Relaxed structures from a DFT study of these cases:
- bulk polar (Pca21) Hf0.5Zr0.5O2; ordered alloy, stress-free
- bulk rutile IrO2; stress-free
- a shorted capacitor of polar (Pca21) Hf0.5Zr0.5O2 (001) between O-ended IrO2(100) electrodes; 8 cation planes thick, ordered alloy, rutile IrO2 strained to fit the film, abrupt single-domain model

They can include metastable forms, forms that only their symmetry keeps from distorting, and reference structures, such as a clean host or a free molecule. Many lattices were held, and may come from another functional. Learned potentials proposed many of the starting structures, and made any amorphous part.

A periodic stack of film and electrode (3 H, 24 Hf, 30 Ir, 159 O and 24 Zr atoms), relaxed in r2SCAN+rVV10 with its third lattice vector free:
240
Lattice="5.2453 0 0 0.0046 15.1053 0 -0.4893 1.1234 32.6379" pbc="T T T"
Zr 2.481 2.449 0.034
Hf 0.131 4.882 0.042
Zr 2.643 7.526 0.003
O 3.664 5.975 0.745
O 3.412 11.033 0.707
O 0.74 11.609 0.719
O 0.752 1.554 0.807
O 3.352 0.912 0.977
O 1.107 6.407 0.997
O 1.397 8.966 1.009
O 4.107 3.528 1.066
O 3.98 13.627 1.102
O 4.08 8.589 1.198
O 1.318 14.091 1.205
O 1.478 3.852 1.309
Zr 2.787 5.032 2.473
Hf 0.216 7.617 2.501
Zr 2.765 10.028 2.453
Hf 0.099 12.681 2.455
Hf 0.118 2.587 2.558
Zr 2.712 14.99 2.603
O 4.507 10.996 3.213
O 1.873 11.691 3.179
O 4.491 0.924 3.318
O 1.838 1.584 3.292
O 4.558 5.992 3.272
O 1.942 6.644 3.333
O 3.786 3.619 3.703
O 3.826 8.638 3.736
O 1.19 9.019 3.692
O 3.81 13.62 3.742
O 1.152 3.967 3.783
O 1.133 14.002 3.772
Hf 5.049 9.977 5.009
Zr 2.422 2.606 5.052
Hf 5.068 4.959 5.056
Zr 2.471 7.653 5.075
Zr 2.409 12.649 5.05
Hf 5.045 15.02 5.07
O 3.274 0.874 5.734
O 3.295 10.945 5.713
O 0.658 11.663 5.748
O 0.66 1.607 5.776
O 3.322 5.949 5.776
O 0.688 6.642 5.784
O 4.015 3.576 6.287
O 1.37 3.982 6.308
O 4.028 8.625 6.303
O 1.37 9.022 6.282
O 3.994 13.627 6.292
O 1.359 14.035 6.306
Hf 0.153 2.608 7.583
Zr 2.775 4.95 7.586
Hf 0.153 7.651 7.572
Zr 2.767 10.005 7.575
Hf 0.14 12.691 7.573
Zr 2.766 15.029 7.586
O 4.552 0.887 8.238
O 1.928 1.662 8.226
O 1.908 11.714 8.237
O 4.536 5.969 8.31
O 1.906 6.673 8.278
O 4.533 10.983 8.282
O 3.846 3.584 8.834
O 1.207 3.996 8.835
O 3.837 8.624 8.842
O 1.19 9.023 8.839
O 3.845 13.639 8.823
O 1.195 14.052 8.843
Zr 2.432 2.581 10.119
Hf 5.068 4.936 10.098
Zr 2.435 7.646 10.096
Hf 5.037 9.99 10.105
Zr 2.428 12.684 10.105
Hf 5.042 15.019 10.104
O 3.234 0.811 10.67
O 0.606 1.675 10.686
O 3.316 5.951 10.81
O 3.265 10.935 10.777
O 0.653 11.683 10.783
O 0.7 6.628 10.87
O 3.979 13.617 11.344
O 4.011 3.583 11.355
O 1.355 4.007 11.355
O 3.996 8.602 11.403
O 1.359 9.006 11.379
O 1.341 14.044 11.383
Hf 0.189 2.608 12.604
Zr 2.783 4.962 12.609
Hf 0.156 7.664 12.627
Hf 0.126 12.676 12.618
Zr 2.781 15.014 12.642
Zr 2.758 9.98 12.651
O 4.656 0.792 13.049
O 2.051 1.785 12.987
O 4.556 10.893 13.257
O 1.887 11.674 13.309
O 4.522 6 13.358
O 1.851 6.617 13.502
O 3.915 3.632 13.844
O 3.857 13.554 13.841
O 1.277 4.038 13.878
O 1.195 8.981 13.931
O 1.206 14.02 13.907
O 3.831 8.565 14.006
Zr 2.485 2.609 15.01
Hf 5.019 15.077 15.017
Hf -0.119 5.008 15.107
Hf 5.008 9.976 15.119
O 3.063 0.662 15.158
O 0.555 1.864 15.24
Zr 2.404 7.614 15.245
Zr 2.35 12.642 15.178
O 3.201 10.81 15.73
O 0.444 11.774 15.705
O 3.384 5.942 15.912
O 0.697 6.639 16.201
O 4.142 3.576 16.287
O 3.869 13.619 16.266
O 1.343 4.151 16.467
O 1.219 9.095 16.457
O 1.278 14.166 16.461
O 3.898 8.648 16.703
O 4.756 0.642 17.106
O 2.39 2.143 17.168
Hf 0.365 2.433 17.363
Zr 2.859 15.274 17.374
O 1.997 12.035 17.512
Hf 0.007 12.896 17.491
Zr 2.99 4.53 17.676
Zr 2.608 10.022 17.657
Hf -0.042 7.534 17.836
H 2.511 12.589 18.194
O 3.407 6.356 18.478
H 0.027 10.215 18.603
O 4.791 11.07 18.601
O 4.701 3.698 18.729
O 3.39 13.649 18.675
O 1.266 8.786 18.822
O 1.248 0.956 18.884
H 0.757 15.3 19.243
O 2.064 3.593 19.393
O 3.82 1.016 19.462
O 0.464 6.176 19.454
O 3.885 8.669 19.493
O 0.495 13.609 19.462
O 2.222 11.026 19.643
Ir 0.467 4.332 20.311
Ir 4.004 6.835 20.346
Ir 2.281 1.806 20.384
Ir 0.538 11.809 20.403
Ir 4.051 14.365 20.376
Ir 2.234 9.284 20.49
O 0.642 2.563 21.193
O 4.113 5.052 21.182
O 2.355 7.478 21.238
O 4.172 12.588 21.227
O 2.437 15.124 21.23
O 0.619 10.038 21.303
O 3.304 2.555 21.862
O 1.496 5.018 21.859
O -0.29 7.517 21.95
O 1.538 12.583 21.894
O -0.204 15.134 21.898
O 3.254 10.034 21.975
Ir -0.325 1.821 22.72
Ir 3.139 4.316 22.715
Ir 1.363 6.784 22.746
Ir 3.17 11.858 22.74
Ir 1.431 14.398 22.724
Ir 4.878 9.31 22.792
O 1.304 1.082 23.583
O 4.766 3.594 23.589
O 2.981 6.066 23.608
O 1.253 8.561 23.627
O 4.772 11.113 23.625
O 3.054 13.659 23.585
O 0.434 13.66 24.233
O 3.931 1.09 24.25
O 2.147 3.584 24.252
O 0.366 6.071 24.277
O 3.872 8.572 24.286
O 2.162 11.119 24.251
Ir 2.301 1.806 25.118
Ir 0.51 4.292 25.131
Ir 3.98 6.79 25.131
Ir 2.258 9.331 25.119
Ir 0.553 11.88 25.102
Ir 4.071 14.409 25.101
O 0.666 2.514 25.995
O 4.124 5.008 26.008
O 2.362 7.542 25.992
O 0.649 10.094 25.966
O 4.197 12.639 25.964
O 2.465 15.143 25.986
O -0.258 7.547 26.617
O 3.282 10.117 26.579
O 1.586 12.649 26.577
O -0.153 15.136 26.615
O 3.298 2.505 26.66
O 1.509 5.012 26.651
Ir -0.321 1.773 27.536
Ir 3.117 4.273 27.537
Ir 1.344 6.794 27.497
Ir -0.381 9.341 27.454
Ir 3.18 11.895 27.452
Ir 1.457 14.403 27.49
O 1.21 8.586 28.317
O 4.755 11.108 28.327
O 1.294 1.029 28.443
O 4.735 3.533 28.408
O 2.939 6.059 28.383
O 3.041 13.65 28.403
O 3.832 8.606 28.93
O 2.147 11.106 28.867
O 0.399 13.595 28.886
O 3.948 1.003 29.049
O 2.098 3.543 29.03
O 0.297 6.064 28.978
Ir 2.246 9.371 29.781
Ir 0.604 11.865 29.775
Ir 2.375 1.803 29.937
Ir 0.489 4.324 29.904
Ir 3.987 6.875 29.853
Ir 4.161 14.345 29.922
O 2.336 7.624 30.718
O 0.635 10.151 30.729
O 4.101 5.134 30.811
O 4.304 12.514 30.763
O 0.834 2.589 30.916
O 1.748 12.62 31.013
O 2.743 15.229 31.066
O 3.454 2.604 31.323
O -0.29 7.579 31.292
O 3.205 10 31.375
O 0.097 14.936 31.359
O 1.285 5.154 31.482
Hf 4.503 11.128 32.539
Hf 4.465 1.179 32.617
Zr 1.829 13.85 32.581

A periodic stack of film and electrode (3 H, 24 Hf, 30 Ir, 159 O and 24 Zr atoms), relaxed in r2SCAN+rVV10 with its third lattice vector free:
240
Lattice="5.2453 0 0 0.0046 15.1053 0 -0.9477 -1.0678 32.8731" pbc="T T T"
Hf 5.105 14.916 0.016
H 1.783 9.997 0.095
O 3.166 6.067 0.519
O 0.485 11.703 0.609
O 3.447 0.972 0.703
O 0.807 1.469 0.719
O 0.497 6.536 0.724
O 3.09 11.026 0.815
O 4.089 3.708 0.974
O 1.492 3.871 1.225
O 3.938 13.63 1.21
O 1.348 14.018 1.18
O 4.573 9.146 1.354
O 2.043 8.34 1.494
Hf 0.118 2.652 2.341
Zr 2.752 -0.048 2.443
Zr 2.747 5.065 2.351
Hf 0.248 7.707 2.403
Zr 2.883 9.873 2.512
Hf 0.095 12.612 2.46
O 4.488 1.002 3.236
O 1.835 1.575 3.215
O 4.454 6.056 3.178
O 1.825 11.617 3.197
O 4.434 11.113 3.448
O 1.761 6.473 3.453
O 3.775 3.659 3.579
O 1.123 3.898 3.699
O 3.802 13.731 3.721
O 1.16 13.994 3.694
O 3.915 8.585 3.827
O 1.251 9.028 3.802
Hf -0.139 -0.06 4.939
Zr 2.494 2.621 4.898
Hf -0.119 5.052 4.856
Zr 2.492 12.595 4.903
Zr 2.466 7.629 5.027
Hf -0.135 9.962 5.049
O 3.393 0.97 5.751
O 0.78 1.53 5.792
O 3.411 6.006 5.774
O 0.776 11.592 5.84
O 0.758 6.572 5.906
O 3.389 11.018 5.867
O 4.14 3.648 6.156
O 1.496 3.93 6.226
O 1.486 13.972 6.226
O 1.444 8.971 6.341
O 4.128 13.7 6.255
O 4.084 8.652 6.358
Hf 0.182 2.629 7.442
Zr 2.793 -0.063 7.451
Zr 2.804 4.985 7.461
Hf 0.19 12.683 7.496
Hf 0.197 7.654 7.574
Zr 2.809 10.009 7.567
O 4.516 1.009 8.338
O 1.899 1.58 8.292
O 4.533 6.031 8.346
O 1.914 6.623 8.385
O 4.527 11.081 8.421
O 1.898 11.654 8.358
O 3.844 3.637 8.717
O 1.207 3.957 8.764
O 3.829 13.717 8.804
O 1.199 14.03 8.785
O 3.859 8.681 8.886
O 1.211 9.005 8.885
Hf -0.147 -0.073 10.005
Zr 2.514 2.591 9.983
Hf -0.104 4.981 10.002
Zr 2.511 12.656 10.046
Zr 2.493 7.67 10.093
Hf -0.138 10.015 10.111
O 0.761 1.536 10.836
O 3.427 6.014 10.822
O 3.429 0.994 10.935
O 0.773 11.639 10.905
O 0.811 6.56 10.986
O 3.405 11.043 10.962
O 4.103 3.634 11.218
O 1.447 3.913 11.3
O 1.462 14.006 11.324
O 4.11 8.661 11.435
O 1.475 9.006 11.43
O 4.106 13.708 11.375
Hf 0.124 2.581 12.502
Zr 2.751 5.034 12.471
Zr 2.762 -0.106 12.568
Hf 0.184 12.653 12.599
Hf 0.251 7.709 12.659
Zr 2.864 10.008 12.709
O 1.816 1.548 13.286
O 4.495 6.086 13.42
O 1.929 11.689 13.434
O 1.899 6.598 13.497
O 4.605 11.036 13.517
O 4.35 1.141 13.683
O 3.809 3.689 13.658
O 1.198 3.883 13.836
O 3.809 13.705 13.944
O 1.144 14.055 13.868
O 3.937 8.623 14.001
O 1.293 9.03 13.993
Zr 2.597 2.521 14.932
Hf -0.106 4.977 14.959
Hf -0.251 -0.154 15.203
Zr 2.451 12.645 15.191
Zr 2.517 7.639 15.254
Hf -0.163 9.924 15.308
O 1.141 1.259 15.929
O 3.403 11.012 15.879
O 1.079 6.249 16.019
O 4.012 3.715 16.078
O 3.731 6.187 16.242
O 3.737 1.24 16.336
O 1.147 13.867 16.339
O 1.4 3.698 16.382
O 0.944 11.36 16.351
O 1.276 8.748 16.49
O 3.843 13.756 16.543
O 3.904 8.706 16.593
Hf -0.046 2.571 17.387
Zr 2.318 0.135 17.485
Zr 2.625 4.88 17.575
Hf -0.012 7.281 17.558
Zr 2.511 10.133 17.699
Hf 0.179 12.709 17.842
O 0.513 0.931 18.389
O 3.879 11.376 18.428
O 3.714 3.466 18.528
O 1.682 6.373 18.505
O 1.89 13.608 18.646
O 0.023 8.689 18.849
O 4.255 5.991 18.892
O 1.009 3.557 18.994
O 1.092 11.16 19.118
O 2.691 8.755 19.229
O 2.882 1.012 19.265
O 4.546 13.685 19.402
Ir 1.208 1.79 20.128
Ir 4.648 4.329 20.09
Ir 2.83 6.909 20.102
Ir 1.096 9.402 20.245
Ir 2.887 14.344 20.248
Ir 4.643 11.863 20.271
O 3.023 5.104 20.933
O -0.401 2.579 20.983
O 1.29 0.039 21.062
O 1.307 7.659 21.095
O -0.487 10.102 21.124
O 3.026 12.58 21.125
O 2.192 2.591 21.621
O 0.429 5.125 21.583
O 3.9 7.593 21.639
O 3.918 0.036 21.705
O 2.154 10.123 21.734
O 0.393 12.596 21.793
Ir 3.813 1.851 22.486
Ir 2.047 4.375 22.461
Ir 0.266 6.865 22.517
Ir 0.285 -0.692 22.569
Ir 3.747 9.354 22.586
Ir 2.022 11.87 22.625
O 3.676 3.64 23.325
O 0.172 1.112 23.371
O 1.895 6.134 23.368
O 0.119 8.618 23.441
O 1.898 13.668 23.447
O 3.626 11.121 23.483
O 2.815 1.099 24.014
O 1.061 3.633 23.993
O 4.506 6.135 24.016
O 2.736 8.637 24.089
O 1.001 11.143 24.122
O 4.539 13.667 24.088
Ir 2.918 -0.681 24.924
Ir 1.195 1.85 24.864
Ir -0.571 4.359 24.858
Ir 2.887 6.856 24.908
Ir 1.118 9.36 24.967
Ir -0.612 11.884 24.974
O 1.297 0.073 25.745
O -0.427 2.58 25.703
O 3.044 5.067 25.708
O 1.251 7.566 25.784
O -0.512 10.091 25.834
O 3.005 12.633 25.813
O 3.938 0.072 26.415
O 2.207 2.583 26.377
O 0.412 5.087 26.406
O 3.872 7.576 26.46
O 2.11 10.091 26.498
O 0.4 12.634 26.466
Ir 3.844 1.867 27.232
Ir 2.066 4.372 27.23
Ir 0.306 -0.664 27.269
Ir 0.26 6.854 27.315
Ir 2.001 11.883 27.346
Ir 3.731 9.349 27.355
O 3.718 3.664 28.033
O 0.252 1.153 28.077
O 1.963 6.162 28.059
O 1.914 13.708 28.107
O 0.119 8.636 28.179
O 3.648 11.146 28.169
O 2.905 1.169 28.769
O 1.106 3.694 28.754
O -0.669 13.684 28.794
O -0.728 6.179 28.869
O 2.734 8.627 28.892
O 1.019 11.151 28.896
Ir 2.948 -0.644 29.571
Ir 1.31 1.937 29.599
Ir -0.559 4.375 29.598
Ir 2.836 6.822 29.729
Ir 1.106 9.349 29.73
Ir -0.623 11.889 29.709
O -0.437 2.495 30.329
O 1.075 7.418 30.319
O 2.844 12.62 30.329
O 3.019 4.974 30.55
H 0.512 -0.316 30.581
O 1.367 0.161 30.647
O -0.556 10.086 30.574
O 4.025 -0.038 31.148
O 2.078 10.102 31.244
H 4.035 0.927 31.348
O 2.239 2.539 31.253
O 0.224 4.928 31.303
O 0.068 12.663 31.436
O 3.156 7.333 31.653
O -0.425 2.341 31.803
O 2.754 12.72 31.754
Hf 3.794 4.159 32.421
Zr 1.092 6.443 32.406
O 0.31 8.387 32.357
Hf 3.659 9.185 32.432
Zr 1.505 1.548 32.846
Zr 1.318 11.559 32.765
